Computed values

wurtzite GaN (P63mc), Mg on Ga's site next to Zn on Ga's site, charge 0, spin 1, about Cs symmetry, nucleus: Ga with 4 N at 1.91 to 1.96 Å, 3.88 Å from the atom with the most spin, mean of 2 alike; PBEsol on HSE06 geometries (remark: probably depends on the cell's size; not a gapped ground state in this method); quadrupole coupling eQVzz/h of ⁶⁹Ga: -10.7 MHz; net spin on the atom (in its Voronoi cell): 0.002 electrons
monoclinic Ga2O3, (Zn_{Ga}–Zn_{Ga}) defect complex, charge -1, spin 1/2, on the Ga site with 4 O at a mean 1.84 Å and the Ga site with 4 O at a mean 1.84 Å, about Cs symmetry, nucleus: Ga with 6 O at 1.93 to 2.08 Å, 1.97 Å from the atom with the most spin; DFT-HSE06; quadrupole coupling eQVzz/h of ⁶⁹Ga: 11.3 MHz; field-gradient asymmetry η: 0.13; net spin on the atom (in its Voronoi cell): -0.006 electrons; net s spin on the atom (in its PAW sphere): -0.004 electrons; net p spin on the atom (in its PAW sphere): -0.007 electrons; net d spin on the atom (in its PAW sphere): 0.001 electrons